Si0.5Ge0.5(100)-(2×1), with one H on each dimer atom, then modified (added HCl: 2.4 per nm²), recoil ejection of GeH2 from the surface, kick along the outward normal to the group GeH2 as a whole, which has 2 Ge-Ge bonds to the surface and whose Ge lies 3.11 Å below the highest atom, 1.22 nm² cell at 0 K by r²SCAN -> mean length of its Ge-Ge bonds to the surface (before the kick) 2.41 Å, mean Ge-H bond length within the group (before the kick) 1.54 Å, summed Bader atomic charges of the moiety before the momentum kick 0.02 e
adsorbed CH3I on Ir(111) by RPBE//rev-vdW-DF2 (remark: the same calculation in rev-vdW-DF2 missed its lab check) -> adsorption energy (negative values indicate binding) -0.27 eV, E_form (ref. CH4(g), HI(g), H2(g)) 0.47 eV
aqueous cleavage of the Ge-Si bond of GeH2-Si on an edge of a ten-atom cage cut from silicon and capped with H, as on a (100) face, with Si elsewhere (a cluster model of SiGe) by HF, 3 more waters included explicitly, 1 mol dm⁻³ etchant, proceeds directly with no adduct by ωB97M-V/SMD//B3LYP-D4 (remark: this method missed its lab check; the change with temperature is unreliable; ωB97M-V's barriers for Ge and SiGe are far above those from measured etch rates) -> effective activation Gibbs energy at 80 °C (maximum rise above the lowest preceding minimum, reactants included) 185.9 kJ/mol, base-10 logarithm of the per-bond Eyring rate in s⁻¹ at 80 °C and an etchant concentration of 1 mol L⁻¹ -14.6
Re single atom on pristine 1H-phase MoSe2 monolayer, free-standing by RPBE on r2SCAN+rVV10 geometries (remark: not checked against measurements) -> through-plane migration barrier across the sheet from the deepest site 0.90 eV